crystal, symmetry, functional, remark, ΔE_f [eV per atom], lab value
hexagonal LuZr₃, P-6m2, r2SCAN, -, 0.02, -
tetragonal Ge₁₃Sn, I-4m2, PET-OMat-S (machine-learned potential), -, 0.02, -
tetragonal GeSiTa₂Ti₂, P4mm, HSE06, -, -0.58, -
Al2C, P-3m1, r2SCAN, -, 0.22, -
MoPtNi2, Pmm2, HSE06, doubtful: it includes the strain energy of another functional's geometry, 0.04, -
hexagonal Cu₂Ir₃La, P6/mmm, r²SCAN+rVV10, -, -0.35, -
orthorhombic N₃WY, Pmc2₁, rev-vdW-DF2, doubtful: it includes the strain energy of another functional's geometry, -1.13, -
rhombohedral Mo₃Ni₂V₃, R32, HSE06, -, -0.05, -
triclinic AgB₂CuSe₄, P-1, PET-OMat-S (machine-learned potential), -, -0.07, -
PbCl2-type cadmium difluoride, -, PET-MAD-S 1.6 (machine-learned potential), -, -2.49, "CdF2 (Fm-3m): formation enthalpy = -700.4 kJ/mol (298 K, fluorine bomb calorimetry)"
tetragonal BaGeSiZn₂, I4mm, vdW-DF3-opt2, -, -0.38, -
cubic CuMn₄Zr, F-43m, PBEsol, -, 0.01, -
tetragonal AgNbNiTa, P4mm, rSCAN, -, 0.10, -
rhombohedral Bi₆O₈S, R-3, PBEsol, -, -1.14, -
trigonal AlBGa₂Sb₄, P3m1, HSE06, doubtful: it includes the strain energy of another functional's geometry, 0.04, -
orthorhombic BeCa₂O₃, Imm2, r²SCAN+D3(BJ)-ATM, -, -2.86, -